DFT results

orthorhombic Ti3TaNb2GeSi2 [Amm2] was studied in r2SCAN+SOC, where its near-Fermi-level density of states (DOS, window half-width ≈ 0.4 eV) equals 0.733 states/eV per atom.

A (100) thin film of BaPdInSn2 (roughly 10 angstroms thick, using the ordered phase's crystallographic axes) was studied in HSE12s+SOC, where its theoretical band gap equals 0.00 eV.

A free-standing 2D crystal of rhombohedral SiC [R3m] (N = 3 layers) was studied in rVV10 (remark: doubtful), where its IP equals 4.55 eV. Experimentally, SiC (cubic, F-43m) has an ionisation energy of 7 eV (photoemission threshold).

rhombohedral ZnMoF6 [R-3] was studied in HSE12s, where its largest on-site spin moment equals 1.323 μB.

Within DFT-HSE06, a (110)-oriented surface of monoclinic Au [C2/m] (slab thickness = 9.9 Å) is found to have a theoretical band gap of 0.00 eV. In the lab, bulk Au (Fm-3m) shows a band gap of 0 eV (a metal, no gap).

A neutral Zn vacancy (site 3 of 3) in MgZnSe2 [P3m1] (36-atom cell) was studied in HSE06+D3(BJ), where its theoretical maximum bandgap in the neighbourhood of the Fermi energy equals 2.124 eV, its theoretical energy separation between the highest filled and lowest empty states equals 0.169 eV, its total magnetization of the cell equals 2 μB and its largest on-site spin moment equals 0.353 μB.

The (100) surface of TiBi2 [Fddd] (8.6 Å film) was studied in DFT-r2SCAN, where its near-Fermi-level density of states (DOS, window half-width ≈ 0.2 eV) equals 0.735 states/eV per atom.

Within DFT-r2SCAN, a neutral vacancy on the Bi sublattice in orthorhombic Cs2AuBi [Cmcm] (calculated in a cell of 32 atoms) (remark: doubtful) is found to have a total magnetization of the cell of 0.999 μB.

A Zn atom occupying a Mn lattice site in tetragonal MnPtNi2 [I-4m2] (substituted fraction x = 1/8) was studied in DFT-PBEsol, where its a-axis lattice constant equals 3.626 Å, its c lattice constant equals 7.311 Å, its mean distance between the dopant and its 12 nearest neighbours equals 2.586 Å and its relative change in mean atomic volume equals 0.222 %.

A (010)-oriented surface of orthorhombic CrZrTaC3 [Imm2] (slab thickness = 6.7 Å) was studied in r2SCAN+rVV10, where its E_vac − EF equals 3.95 eV.

Within WC, a neutral Al-on-Sn antisite in tetragonal Pt5AlSn [P4/mmm] (28-site supercell, all Δμ = 0 relative to the elemental phases) (remark: doubtful: it includes the strain energy of another functional's geometry) is found to have a formation enthalpy of -1.15 eV.

The (100) surface of Sc4Ru3Co [I4/mmm] (11.1 Å film) was studied in DFT-PBEsol, where its near-Fermi-level density of states (DOS, window half-width ≈ 0.2 eV) equals 0.856 states/eV per atom.

Within DFT-r2SCAN, the (100) surface of SrSn2Te3 [Immm] (9.1 Å film) is found to have an IP of 4.30 eV.

The (100) surface of CsAsF4 [C2] (15.2 Å film) was studied in DFT-PBEsol, where its IP equals 6.88 eV.

Ga3TeSeS [Cm] was studied in PET-OMAD-S+D3(BJ) (machine-learned potential), where its enthalpy of formation equals -0.47 eV/atom.

A Sb atom occupying an As lattice site (site 2 of 5) in monoclinic BeAs2 [C2/c] (substituted fraction x = 1/16) was studied in GW (G₀W₀@PBE), where its theoretical maximum bandgap in the neighbourhood of the Fermi energy equals 0.863 eV and its theoretical energy separation between the highest filled and lowest empty states equals 0.863 eV.